First-principles data

AlNiCoNb (F-43m, cubic) | DFT (PBEsol) | net magnetization 0.2 μB/atom
Co2Pt2Cu3 (C2/m) | HISS | net magnetization 0.7 μB/atom
Ni5Co4 (100) surface (I4/mmm, tetragonal), 7.4 Å thick film | DFT (PBEsol) | net magnetization 1.1 μB/atom
Fr3FeF6 (Fm-3m), (110) surface, 6.8 Å film | DFT (PBEsol) | net magnetization 0.5 μB/atom
AlMn2Cr (P4/mmm, tetragonal) | DFT-LDA (remark: doubtful) | net magnetization 0.2 μB/atom
AlMnTe4 (P2/m, monoclinic) | HSE06 hybrid DFT | net magnetization 0.4 μB/atom
Sn2VBaF8 (P-1, triclinic) | DFT (PBEsol) | net magnetization 0.2 μB/atom
AlCo5 (10-10) surface (P-62m, hexagonal), 11.2 Å thick film | r2SCAN meta-GGA | net magnetization 1.4 μB/atom
IrIn2BiO8 (Cmmm), (010) surface, 6.9 Å film | optB88-vdW (remark: not the ground state) | net magnetization 0.1 μB/atom
CsCl-type uranium arsenide (110) surface, 14.6 Å thick film | r²SCAN+SOC | net magnetization 1.4 μB/atom
TiMnPtAl (F-43m), (110) surface, 4.2 Å film | DFT-LDA (remark: doubtful) | net magnetization 0.5 μB/atom
Co5Ti (100) surface (Cmmm, orthorhombic), 3.5 Å thick film | DFT (PBEsol) (remark: doubtful) | net magnetization 1.0 μB/atom
CoPt3Fe4 (P-1, triclinic) | r2SCAN meta-GGA | net magnetization 1.9 μB/atom
Co8Ir2AlTi (P-4m2, tetragonal) | WC | net magnetization 1.1 μB/atom
CuRuBr6 (C2/m) | rVV10 | net magnetization 0.1 μB/atom
K2NiCl5 (I4mm) | DFT (PBEsol) | net magnetization 0.1 μB/atom